{"formula": "MgHfZr", "sg": "I4mm, #107", "xc": "a learned potential, harmonic, on a structure that the potential relaxed and DFT didn't", "lowest zone-center optical phonon frequency (MLIP, imaginary shown as negative) [cm-1]": 126, "MLIP highest zone-center phonon frequency without the non-analytical correction [cm-1]": 221, "minimum phonon frequency over cell-doubling q-points with a machine-learned interatomic potential (negative values denote imaginary frequencies) [cm-1]": 46, "MLIP minimum phonon frequency ω_min (negative if imaginary, otherwise 0) [cm-1]": 0, "maximum phonon frequency (machine-learning potential) [cm-1]": 244, "first moment of the normalised phonon DOS from a machine-learned potential [cm-1]": 149}
{"formula": "POF7", "sg": "P1, #1", "xc": "a learned potential, harmonic, on a structure that the potential relaxed and DFT didn't", "lowest zone-center optical phonon frequency (MLIP, imaginary shown as negative) [cm-1]": 31, "MLIP highest zone-center phonon frequency without the non-analytical correction [cm-1]": 1007, "minimum phonon frequency over cell-doubling q-points with a machine-learned interatomic potential (negative values denote imaginary frequencies) [cm-1]": -9, "maximum phonon frequency (machine-learning potential) [cm-1]": 1052}
{"formula": "ScZr3MoTc7", "sg": "P3m1", "xc": "a learned potential, harmonic, on a structure that the potential relaxed and DFT didn't", "lowest zone-center optical phonon frequency (MLIP, imaginary shown as negative) [cm-1]": 84, "MLIP highest zone-center phonon frequency without the non-analytical correction [cm-1]": 305, "minimum phonon frequency over cell-doubling q-points with a machine-learned interatomic potential (negative values denote imaginary frequencies) [cm-1]": 44, "MLIP minimum phonon frequency ω_min (negative if imaginary, otherwise 0) [cm-1]": 0, "maximum phonon frequency (machine-learning potential) [cm-1]": 305, "first moment of the normalised phonon DOS from a machine-learned potential [cm-1]": 167}
{"formula": "HgZnGeS4", "sg": "I-4, #82", "xc": "a learned potential, harmonic, on a structure that the potential relaxed and DFT didn't", "lowest zone-center optical phonon frequency (MLIP, imaginary shown as negative) [cm-1]": 61, "MLIP highest zone-center phonon frequency without the non-analytical correction [cm-1]": 395, "minimum phonon frequency over cell-doubling q-points with a machine-learned interatomic potential (negative values denote imaginary frequencies) [cm-1]": 36, "MLIP minimum phonon frequency ω_min (negative if imaginary, otherwise 0) [cm-1]": 0, "maximum phonon frequency (machine-learning potential) [cm-1]": 422, "first moment of the normalised phonon DOS from a machine-learned potential [cm-1]": 214}
{"formula": "Ba3Zn2Ga4", "sg": "Cmmm, #65", "xc": "a learned potential, harmonic, on a structure that the potential relaxed and DFT didn't", "lowest zone-center optical phonon frequency (MLIP, imaginary shown as negative) [cm-1]": 66, "MLIP highest zone-center phonon frequency without the non-analytical correction [cm-1]": 179, "minimum phonon frequency over cell-doubling q-points with a machine-learned interatomic potential (negative values denote imaginary frequencies) [cm-1]": 39, "MLIP minimum phonon frequency ω_min (negative if imaginary, otherwise 0) [cm-1]": 0, "maximum phonon frequency (machine-learning potential) [cm-1]": 184, "first moment of the normalised phonon DOS from a machine-learned potential [cm-1]": 98}
{"formula": "Ba3SiO", "sg": "P63/m, #176", "xc": "a learned potential, harmonic, on a structure that the potential relaxed and DFT didn't", "lowest zone-center optical phonon frequency (MLIP, imaginary shown as negative) [cm-1]": 57, "MLIP highest zone-center phonon frequency without the non-analytical correction [cm-1]": 382, "minimum phonon frequency over cell-doubling q-points with a machine-learned interatomic potential (negative values denote imaginary frequencies) [cm-1]": 23, "MLIP minimum phonon frequency ω_min (negative if imaginary, otherwise 0) [cm-1]": 0, "maximum phonon frequency (machine-learning potential) [cm-1]": 382, "first moment of the normalised phonon DOS from a machine-learned potential [cm-1]": 136}
{"formula": "Gd2SnGeO7", "sg": "Imma", "xc": "a learned potential, harmonic, on a structure that the potential relaxed and DFT didn't", "lowest zone-center optical phonon frequency (MLIP, imaginary shown as negative) [cm-1]": 29, "MLIP highest zone-center phonon frequency without the non-analytical correction [cm-1]": 756, "minimum phonon frequency over cell-doubling q-points with a machine-learned interatomic potential (negative values denote imaginary frequencies) [cm-1]": 36, "MLIP minimum phonon frequency ω_min (negative if imaginary, otherwise 0) [cm-1]": 0, "maximum phonon frequency (machine-learning potential) [cm-1]": 776, "first moment of the normalised phonon DOS from a machine-learned potential [cm-1]": 362}
{"formula": "gold", "sg": "P-3c1, #165", "xc": "a learned potential, harmonic, on a structure that the potential relaxed and DFT didn't", "lowest zone-center optical phonon frequency (MLIP, imaginary shown as negative) [cm-1]": 8, "MLIP highest zone-center phonon frequency without the non-analytical correction [cm-1]": 160, "minimum phonon frequency over cell-doubling q-points with a machine-learned interatomic potential (negative values denote imaginary frequencies) [cm-1]": 4, "MLIP minimum phonon frequency ω_min (negative if imaginary, otherwise 0) [cm-1]": 0, "maximum phonon frequency (machine-learning potential) [cm-1]": 163, "first moment of the normalised phonon DOS from a machine-learned potential [cm-1]": 96}
{"formula": "gallium orthovanadate", "sg": "P212121, #19", "xc": "a learned potential, harmonic, on a structure that the potential relaxed and DFT didn't", "lowest zone-center optical phonon frequency (MLIP, imaginary shown as negative) [cm-1]": -28, "MLIP highest zone-center phonon frequency without the non-analytical correction [cm-1]": 1002, "minimum phonon frequency over cell-doubling q-points with a machine-learned interatomic potential (negative values denote imaginary frequencies) [cm-1]": -23, "MLIP minimum phonon frequency ω_min (negative if imaginary, otherwise 0) [cm-1]": -28, "maximum phonon frequency (machine-learning potential) [cm-1]": 1022}
{"formula": "CrTiSbO6", "sg": "P2/c, #13", "xc": "a learned potential, harmonic, on a structure that the potential relaxed and DFT didn't", "lowest zone-center optical phonon frequency (MLIP, imaginary shown as negative) [cm-1]": 105, "MLIP highest zone-center phonon frequency without the non-analytical correction [cm-1]": 801, "minimum phonon frequency over cell-doubling q-points with a machine-learned interatomic potential (negative values denote imaginary frequencies) [cm-1]": 82, "MLIP minimum phonon frequency ω_min (negative if imaginary, otherwise 0) [cm-1]": 0, "maximum phonon frequency (machine-learning potential) [cm-1]": 836, "first moment of the normalised phonon DOS from a machine-learned potential [cm-1]": 427}
{"formula": "trifluoramine", "sg": "P63mc, #186", "xc": "a learned potential, harmonic, on a structure that the potential relaxed and DFT didn't", "lowest zone-center optical phonon frequency (MLIP, imaginary shown as negative) [cm-1]": 9, "MLIP highest zone-center phonon frequency without the non-analytical correction [cm-1]": 1054, "minimum phonon frequency over cell-doubling q-points with a machine-learned interatomic potential (negative values denote imaginary frequencies) [cm-1]": 21, "MLIP minimum phonon frequency ω_min (negative if imaginary, otherwise 0) [cm-1]": 0, "maximum phonon frequency (machine-learning potential) [cm-1]": 1054, "first moment of the normalised phonon DOS from a machine-learned potential [cm-1]": 405}
{"formula": "Ba3BiRuO6", "sg": "R-3c, #167", "case": "element: O", "xc": "a learned potential, harmonic, on a structure that the potential relaxed and DFT didn't", "lowest zone-center optical phonon frequency (MLIP, imaginary shown as negative) [cm-1]": -71, "MLIP highest zone-center phonon frequency without the non-analytical correction [cm-1]": 515, "minimum phonon frequency over cell-doubling q-points with a machine-learned interatomic potential (negative values denote imaginary frequencies) [cm-1]": -72, "MLIP minimum phonon frequency ω_min (negative if imaginary, otherwise 0) [cm-1]": -72, "maximum phonon frequency (machine-learning potential) [cm-1]": 519}
{"formula": "Sc2Ta2Ru3Ge", "sg": "Pn-3m", "case": "element: Ge", "xc": "a learned potential, harmonic, on a structure that the potential relaxed and DFT didn't", "lowest zone-center optical phonon frequency (MLIP, imaginary shown as negative) [cm-1]": -30, "MLIP highest zone-center phonon frequency without the non-analytical correction [cm-1]": 308, "minimum phonon frequency over cell-doubling q-points with a machine-learned interatomic potential (negative values denote imaginary frequencies) [cm-1]": 63, "MLIP minimum phonon frequency ω_min (negative if imaginary, otherwise 0) [cm-1]": -30, "maximum phonon frequency (machine-learning potential) [cm-1]": 309}
{"formula": "BiAsO3", "sg": "Cc, #9", "xc": "a learned potential, harmonic, on a structure that the potential relaxed and DFT didn't", "lowest zone-center optical phonon frequency (MLIP, imaginary shown as negative) [cm-1]": 49, "MLIP highest zone-center phonon frequency without the non-analytical correction [cm-1]": 746, "minimum phonon frequency over cell-doubling q-points with a machine-learned interatomic potential (negative values denote imaginary frequencies) [cm-1]": -14, "MLIP minimum phonon frequency ω_min (negative if imaginary, otherwise 0) [cm-1]": -14, "maximum phonon frequency (machine-learning potential) [cm-1]": 776}
{"formula": "Na3C6S", "sg": "Pmmn", "xc": "a learned potential, harmonic, on a structure that the potential relaxed and DFT didn't", "lowest zone-center optical phonon frequency (MLIP, imaginary shown as negative) [cm-1]": 15, "MLIP highest zone-center phonon frequency without the non-analytical correction [cm-1]": 1489, "minimum phonon frequency over cell-doubling q-points with a machine-learned interatomic potential (negative values denote imaginary frequencies) [cm-1]": -48, "MLIP minimum phonon frequency ω_min (negative if imaginary, otherwise 0) [cm-1]": -48, "maximum phonon frequency (machine-learning potential) [cm-1]": 1495}
{"formula": "CaCoTi2O6", "sg": "P42/nmc, #137", "case": "element: Co", "xc": "a learned potential, harmonic, on a structure that the potential relaxed and DFT didn't", "lowest zone-center optical phonon frequency (MLIP, imaginary shown as negative) [cm-1]": -72, "MLIP highest zone-center phonon frequency without the non-analytical correction [cm-1]": 801, "minimum phonon frequency over cell-doubling q-points with a machine-learned interatomic potential (negative values denote imaginary frequencies) [cm-1]": -60, "MLIP minimum phonon frequency ω_min (negative if imaginary, otherwise 0) [cm-1]": -72, "maximum phonon frequency (machine-learning potential) [cm-1]": 822}